Calculated properties

HSE06 on r2SCAN geometries predicts that an O atom (bonded to 1 In and 2 Ga; 2.85 Å from the defect) at an O vacancy holding one H (charge +1; as H on metal; the missing O was bonded to 1 In and 2 Ga; nearest metals Ga at 2.1 Å, Ga at 2.5 Å, In at 3.1 Å, Ga at 3.2 Å and Ga at 3.6 Å) in amorphous indium-gallium oxide (2:1 In:Ga) (remark: such values missed their lab check; a learned potential made the glass) has a ¹⁷O quadrupole coupling C_Q (eQV_zz/h) of 5.87 MHz.